{"formula": "thermal ALD TiSi2 from Ti(C6H6)2 + Si3H8 (in that order) on Si/Ti-terminated C54-TiSi2(131), a < b < c convention", "case": "doses: 10 Pa for 2 s then 100 Pa for 10 s, with 5 s purges", "xc": "a mean-field microkinetic model on optB88-vdW//rev-vdW-DF2 (worse than guessing on published processes)", "remark": "this model missed its lab check; the model has no sink for the precursor's carbon, so any that stays limits growth; saturation is unsure, as dense layers rebuild the surface; no growth of TiSi2, with solid SiC favoured; that may be false, as this functional puts deposition too far uphill", "net Si growth per cycle (200 °C) [atoms/nm²]": 0.012, "net Ti growth per cycle (200 °C) [atoms/nm²]": 0.0061, "net Si growth per cycle (300 °C) [atoms/nm²]": 0.00, "net Ti growth per cycle (300 °C) [atoms/nm²]": 0.00, "net Si growth per cycle (400 °C) [atoms/nm²]": 0.00, "net Ti growth per cycle (400 °C) [atoms/nm²]": 0.00}